Simulation summary

HgCo₅F₁₂ [Cmmm] by PBE+U → formation energy from the elements -2.23 eV atom⁻¹